Simulation summary

compound  space group  system  expt.  theory  remark  ionization potential [eV]
LiBeAs  P4/nmm  (100) surface, 11.2 Å film  -  HSE06  -  4.52
Zn2SeTe  P3m1  (11-20) surface, 4.1 Å film  -  HSE06@PBE  -  6.37
(11-20) ScGaZnO₄ surface  R3m, no. 160  6.5 Å film  -  r2SCAN  -  6.37
(110) SnGeSe₂ surface  Cmc2₁, no. 36  4.2 Å film  -  PBE  -  5.40
(010) Sb₄Se₃Te₃ surface  C2/m, no. 12  8.3 Å film  -  LDA  -  4.90
SnGeSTe  R3m  (11-20) surface, 4.2 Å film  -  PBEsol  -  4.85
CdPb₃O₄  P4mm, no. 99  two-dimensional (2D) nanosheet, 1 layer  -  PBE+D3(BJ)  doubtful  4.03
BaTe  -  (110) film, about 10 Å thick, with Sr for the outermost Ba  -  HSE06@PBE  -  4.81
Sb3GaSe4Te2  Cm  sheet, 1 layer  -  r²SCAN+D4  doubtful  4.65
(110) rock-salt strontium monoxide surface  -  9.0 Å film  -  PBE  -  3.00
SnO2  Pbca  (010) surface, 4.8 Å film  SnO2 (P42/mnm): ionisation energy 8.6 eV  HSE03  -  9.26
(100) GeSiO₄ surface  Cmmm, no. 65  12.3 Å film  -  PBE  -  8.01